Simulation summary

Within PBEsol, cubic Au3Cu [Pm-3m] is found to have a lowest optical-branch frequency at the BZ center (negative for an imaginary mode) of 87.07 1/cm. Within N12, tetragonal CrNi2Ag [P4/mmm] is found to have a lowest optical-branch frequency at the BZ center (negative for an imaginary mode) of 93.43 1/cm. Within PBEsol, RbAg2RhF6 [R-3] (+0.8% biaxial strain in the (11-20) plane) is found to have a lowest optical-branch frequency at the BZ center (negative for an imaginary mode) of 57.92 1/cm, an average electronic part of the relative permittivity of 3.178 and an isotropically averaged refractive index n(λ → ∞) of 1.783. orthorhombic PdInSb [Fmmm] was studied in PBEsol, where its lowest optical-branch frequency at the BZ center (negative for an imaginary mode) equals 59.53 1/cm, its λ equals 0.508 and its electronic MFP λe (T = 300 K) equals 7.941 nm. Sc3Zn2Ge [P-3m1] was studied in PBEsol, where its lowest optical-branch frequency at the BZ center (negative for an imaginary mode) equals 106.3 1/cm. Within HSE06, La2Au3Ga [Pmm2] is found to have a lowest optical-branch frequency at the BZ center (negative for an imaginary mode) of 54.65 1/cm. orthorhombic CdSiP2 [Pna21] was studied in PET-MAD-S 1.6 (machine-learned potential), where its lowest optical-branch frequency at the BZ center (negative for an imaginary mode) equals 57.74 1/cm. Within r2SCAN, monoclinic MgGaInSe2Te2 [C2] is found to have a lowest optical-branch frequency at the BZ center (negative for an imaginary mode) of 59.90 1/cm, an average electronic part of the relative permittivity of 6.855 and an isotropically averaged refractive index n(λ → ∞) of 2.618.